DFT results

ordered Ta$_{0.5}$Nb$_{0.5}$P (No. 44), +1% equibiaxial strain in (100)
functional: DFT (PBE)
volume: 16 A^3/atom

WMo3S4Se4 (Cm), +3% uniaxial strain along [001]
functional: GFN1-xTB (tight binding)
electron band mass: 0.86 m_0

IrRuNi$_6$Si$_8$ (No. 6)
functional: MACE-MPA-0 (machine-learned potential)
volume: 13 A^3/atom

Al8As7Sb (Pm)
functional: PET-OMat-S (machine-learned potential)
frequency of the lowest Γ-point optical mode (negative values denote imaginary frequencies): 57.01 cm^-1